First-principles data

When the reaction Rh(C2H4)2(Cp)* → Rh(C2H4)2* + (Cp)* on Rh(111) precovered with 12.7 H per nm² (periodic surface cell of 1.57 square nanometres) is calculated with r2SCAN+rVV10//rev-vdW-DF2 (remark: the same calculation in rev-vdW-DF2 missed its lab check on clean surfaces' barriers; DFT didn't follow the whole path; the saddle is mainly another motion than the bond's breaking; the slab's lower magnetic state isn't used), the forward barrier E_a,fwd, referenced to the adsorbed reactant is 0.46 eV. When the reaction CHCCHCC* → CCCHCC* + H* on Al/Ni-terminated NiAl(110) is calculated with rev-vdW-DF2 (remark: this method missed its lab check), the forward barrier E_a,fwd, referenced to the adsorbed reactant is 0.99 eV. When the surface reaction CH₃C(CH₂)NC(CH₃)NCCH₃* → CH₃CNC(CH₃)NC(CH₂)CH₂* + H* on the Ni-terminated δ-Ni₂Si(100) surface (axes b < a < c) is calculated with rev-vdW-DF2 (remark: this method missed its lab check), the forward barrier E_a,fwd, referenced to the adsorbed reactant is 0.91 eV. When the reaction CH3NH* → CH2NH* + H* on Mo(321) is calculated with optB88-vdW//rev-vdW-DF2 (remark: the same calculation in rev-vdW-DF2 missed its lab check), the forward barrier E_a,fwd, referenced to the adsorbed reactant is 0.58 eV. We ran r2SCAN+rVV10//rev-vdW-DF2 on the reaction CH3O* → HCHO* + H* on Ru(10-11) (remark: the same calculation in rev-vdW-DF2 missed its lab check) and found that its forward barrier E_a,fwd, referenced to the adsorbed reactant is 0.73 eV. When CH₂F₂* → CHF₂* + H* on Ir(211) is calculated with optB88-vdW//rev-vdW-DF2 (remark: the same calculation in rev-vdW-DF2 missed its lab check), the forward barrier E_a,fwd, referenced to the adsorbed reactant is 0.46 eV and the transition-state level on the energy profile, with the gas-phase reactant as zero is 0.12 eV. We ran RPBE//rev-vdW-DF2 on the reaction Ti(N(CH3)2)(Cp)* → Ti(N(CH3)2)* + (Cp)* on Al-terminated Al3Ti(110) (remark: the program warned about an electronic state) and found that its forward barrier E_a,fwd, referenced to the adsorbed reactant is 2.12 eV. When the reaction SiI2OH* → SiIOH* + I* on Ru/Si-terminated CsCl-type RuSi(110) is calculated with rev-vdW-DF2 (remark: this method missed its lab check), the forward barrier E_a,fwd, referenced to the adsorbed reactant is 0.16 eV. When the formation of MoO(NH₂)* and H₂O* from MoO(H₂O)(NH₂)* on the Mo/N-terminated (001) facet of β-phase Mo₂N is calculated with optB88-vdW//rev-vdW-DF2 (remark: the same calculation in rev-vdW-DF2 missed its lab check; the saddle is mainly another motion than the bond's breaking), the forward barrier E_a,fwd, referenced to the adsorbed reactant is 0.34 eV. When the elementary step CH₃CHC* + * → CH₂CHC* + H* on θ-CuAl₂(001) with Al termination is calculated with rev-vdW-DF2 (remark: this method missed its lab check), the forward barrier E_a,fwd, referenced to the adsorbed reactant is 1.01 eV. We ran RPBE//rev-vdW-DF2 on the reaction Ir(acac)* → Ir(CH3C(O)CHC(CH2)O)* + H* on Si-terminated IrSi(011) (axes b < a < c) (acac: acetylacetonate) and found that its forward barrier E_a,fwd, referenced to the adsorbed reactant is 0.89 eV. We ran rev-vdW-DF2 on the reaction SiH* → H* + Si* on Co/Si-terminated CoSi(100) (remark: this method missed its lab check) and found that its forward barrier E_a,fwd, referenced to the adsorbed reactant is 0.01 eV. We ran optB88-vdW//rev-vdW-DF2 on the surface reaction CH₃C(CH₂)CH₂_ads → CH₃C(CH)CH₂_ads + H_ads on RhAl(110), Al/Rh termination (remark: the same calculation in rev-vdW-DF2 missed its lab check) and found that its forward barrier E_a,fwd, referenced to the adsorbed reactant is 0.93 eV. When the surface reaction CH₂CCCHCHCH_ads → CH₂CCCHCHC_ads + H_ads on IrAl(110), Al/Ir termination is calculated with RPBE//rev-vdW-DF2, the forward barrier E_a,fwd, referenced to the adsorbed reactant is 0.83 eV. When CH₂CHCH* → C₂H₂* + CH₂* on Cu(111) is calculated with RPBE//rev-vdW-DF2, the forward barrier E_a,fwd, referenced to the adsorbed reactant is 1.56 eV. When splitting of chemisorbed CH₃NC(CH₂)N into adsorbed CH₂NC(CH₂)N and a hydrogen adatom on Si-terminated NiSi₂(111) is calculated with RPBE//rev-vdW-DF2, the forward barrier E_a,fwd, referenced to the adsorbed reactant is 1.24 eV. When the splitting of SiI₃OCH₃* into CH₃O* and SiI₃* on the NbSi₂(101̄2) surface with silicon as the outermost layer is calculated with RPBE//rev-vdW-DF2 (remark: the path may rise further; a lower path, on which other bonds change too, may exist; only an estimate, as no saddle converged; further bonds break past the saddle; the reactant is unbound in this method, so this means little), the forward barrier E_a,fwd, referenced to the adsorbed reactant is 0.60 eV. We ran rev-vdW-DF2 on surface dissociation of adsorbed Si₂ to 2 adsorbed Si atoms on the aluminum-terminated (110) facet of Al₃Ta (remark: this method missed its lab check; the top lies below the separated reactants or products) and found that its forward barrier E_a,fwd, referenced to the adsorbed reactant is 0.71 eV. We ran RPBE//rev-vdW-DF2 on the elementary step CCCCC* → CCC* + C2* on Si-terminated RhSi(011) in the MnP structure (b < a < c setting) (remark: a much lower path may exist) and found that its forward barrier E_a,fwd, referenced to the adsorbed reactant is 1.97 eV. When Al–ligand bond cleavage in adsorbed Al(CH₃CH(CH₂)CH₃)3Cl yielding surface-bound Al(CH₃CH(CH₂)CH₃)2Cl and CH₃CH(CH₂)CH₃ fragments on Al-terminated RuAl(100) is calculated with r2SCAN+rVV10//rev-vdW-DF2 (remark: the same calculation in rev-vdW-DF2 missed its lab check; only an estimate, as no saddle converged), the forward barrier E_a,fwd, referenced to the adsorbed reactant is 0.91 eV. We ran rev-vdW-DF2 on CH₃CO* → CH₃C* + O* on W(110) (remark: this method missed its lab check) and found that its forward barrier E_a,fwd, referenced to the adsorbed reactant is 0.16 eV. When CH₃NH₂(ads) → CH₂NH₂(ads) + H(ads) on HfSi(210) (Si termination, b < c < a setting) is calculated with RPBE//rev-vdW-DF2, the forward barrier E_a,fwd, referenced to the adsorbed reactant is 1.50 eV and the transition-state level on the energy profile, with the gas-phase reactant as zero is 0.59 eV. We ran RPBE//rev-vdW-DF2 on CH₃C(CH₃)N* → CH₃C(CH₂)N* + H* on Ni(111) and found that its forward barrier E_a,fwd, referenced to the adsorbed reactant is 1.07 eV. When SiBr₂I₂_ads → SiBr₂I_ads + I_ads on silicon-terminated TiSi₂(111) with the C54 structure is calculated with r2SCAN+rVV10//rev-vdW-DF2 (remark: the same calculation in rev-vdW-DF2 missed its lab check), the forward barrier E_a,fwd, referenced to the adsorbed reactant is 0.29 eV and the transition-state level on the energy profile, with the gas-phase reactant as zero is -0.35 eV.